Calculated properties

## a free-standing (101) film of 5 cation layers cut from tetragonal (P42/nmc) ZrO2, indexed on a 3.6 × 3.6 × 5.2 Å cell, with 2 H2O taken up on each face per 45 Å² cell
LDA on r²SCAN+rVV10 geometries results
remark: not checked against measurements
formation energy relative to monoclinic P21/c bulk and gas-phase H<sub>2</sub>O at 0 K: 144.4 meV per cation
bulk energy difference ΔE, parent phase minus monoclinic (P21/c) phase: 54.7 meV per cation

## free-standing (100) slab of antipolar orthorhombic (Pbca) Hf<sub>0.5</sub>Zr<sub>0.5</sub>O<sub>2</sub> with 6 cation layers, indexing cell: 10.0 × 5.2 × 5.1 Å, cation order: alternating Hf/Zr planes, H<sub>2</sub>O coverage: 4 per 27 Å² cell on each face
r²SCAN+rVV10 results
remark: not checked against measurements
formation energy relative to monoclinic P21/c bulk and gas-phase H<sub>2</sub>O at 0 K: -253.7 meV per cation
bulk energy difference ΔE, parent phase minus monoclinic (P21/c) phase: 21.6 meV per cation